Calculated properties

gas-phase reaction SiCl3(NMe2) → SiHCl3 + MeN=CH2 / transition-state theory on PBE0-D3(BJ) (remark: not checked against measurements) / log10 k_uni (s⁻¹) in the high-pressure limit at 200 °C -21.3 / log10 k_uni (s⁻¹) in the high-pressure limit at 300 °C -15.3 / log10 k_uni (s⁻¹) in the high-pressure limit at 400 °C -11.1
gas-phase reaction Ga(NiPr2)3 → Ga(NHiPr)(NiPr2)2 + propene / transition-state theory on PBE0-D3(BJ) (remark: not checked against measurements) / log10 k_uni (s⁻¹) in the high-pressure limit at 200 °C -15.8 / log10 k_uni (s⁻¹) in the high-pressure limit at 300 °C -10.7 / log10 k_uni (s⁻¹) in the high-pressure limit at 400 °C -7.1
the gas-phase reaction TaCl4(OiPr) → TaHCl4 + Me2CO / transition-state theory on PBE0-D3(BJ) (remark: not checked against measurements; the saddle lies below the separated products; a structure keeps a stray imaginary mode) / log10 k_uni (s⁻¹) in the high-pressure limit at 200 °C -5.5 / log10 k_uni (s⁻¹) in the high-pressure limit at 300 °C -2.2 / log10 k_uni (s⁻¹) in the high-pressure limit at 400 °C 0.1
gas-phase reaction Sn(iPr)(NMe2)3 → SnH(iPr)(NMe2)2 + MeN=CH2 / transition-state theory on r²SCAN-D4//PBE0-D3(BJ) (remark: not checked against measurements) / log10 k_uni (s⁻¹) in the high-pressure limit at 200 °C -10.8 / log10 k_uni (s⁻¹) in the high-pressure limit at 300 °C -6.6 / log10 k_uni (s⁻¹) in the high-pressure limit at 400 °C -3.6
gas-phase reaction SnH3(hmds) → SnH2 + SiMe3(NHSiMe3), hmds: bis(trimethylsilyl)amido / transition-state theory on r²SCAN-D4//PBE0-D3(BJ) (remark: not checked against measurements) / log10 k_uni (s⁻¹) in the high-pressure limit at 200 °C -6.5 / log10 k_uni (s⁻¹) in the high-pressure limit at 300 °C -3.1 / log10 k_uni (s⁻¹) in the high-pressure limit at 400 °C -0.6
gas-phase reaction PH2Br → PH + HBr / transition-state theory on ωB97M(2)//ωB97M-V (remark: not checked against measurements; the products need a change of spin) / log10 k_uni (s⁻¹) in the high-pressure limit at 200 °C -18.6 / log10 k_uni (s⁻¹) in the high-pressure limit at 300 °C -12.8 / log10 k_uni (s⁻¹) in the high-pressure limit at 400 °C -8.8
gas-phase reaction La(NHMe)3 → LaH(NHMe)2 + HN=CH2 / transition-state theory on CCSD(T)//PBE0-D3(BJ) (remark: not checked against measurements; the saddle lies below the separated products) / log10 k_uni (s⁻¹) in the high-pressure limit at 200 °C -3.5 / log10 k_uni (s⁻¹) in the high-pressure limit at 300 °C 0.4 / log10 k_uni (s⁻¹) in the high-pressure limit at 400 °C 3.1
gas-phase reaction MoEt5 → MoHEt4 + C2H4 / transition-state theory on r²SCAN-D4//PBE0-D3(BJ) (remark: not checked against measurements) / log10 k_uni (s⁻¹) in the high-pressure limit at 200 °C 1.5 / log10 k_uni (s⁻¹) in the high-pressure limit at 300 °C 3.6 / log10 k_uni (s⁻¹) in the high-pressure limit at 400 °C 5.0
gas-phase reaction In(OtBu)3 → In(OH)(OtBu)2 + Me2C=CH2 / transition-state theory on ωB97M(2)//PBE0-D3(BJ) (remark: not checked against measurements) / log10 k_uni (s⁻¹) in the high-pressure limit at 200 °C -12.9 / log10 k_uni (s⁻¹) in the high-pressure limit at 300 °C -8.0 / log10 k_uni (s⁻¹) in the high-pressure limit at 400 °C -4.6
gas-phase reaction ZnH(NEtMe) → ZnH(NHMe) + C2H4 / transition-state theory on ωB97M(2)//PBE0-D3(BJ) (remark: not checked against measurements) / log10 k_uni (s⁻¹) in the high-pressure limit at 200 °C -17.0 / log10 k_uni (s⁻¹) in the high-pressure limit at 300 °C -11.7 / log10 k_uni (s⁻¹) in the high-pressure limit at 400 °C -7.9
the gas-phase reaction GeMe3(OiPr) → GeMe3(OH) + propene / transition-state theory on ωB97M(2)//PBE0-D3(BJ) (remark: not checked against measurements) / log10 k_uni (s⁻¹) in the high-pressure limit at 200 °C -15.3 / log10 k_uni (s⁻¹) in the high-pressure limit at 300 °C -10.2 / log10 k_uni (s⁻¹) in the high-pressure limit at 400 °C -6.6
gas-phase reaction ZnMe(NiPr2) → ZnHMe + iPrN=CMe2 / transition-state theory on ωB97M(2)//PBE0-D3(BJ) (remark: not checked against measurements) / log10 k_uni (s⁻¹) in the high-pressure limit at 200 °C -5.8 / log10 k_uni (s⁻¹) in the high-pressure limit at 300 °C -2.4 / log10 k_uni (s⁻¹) in the high-pressure limit at 400 °C -0.1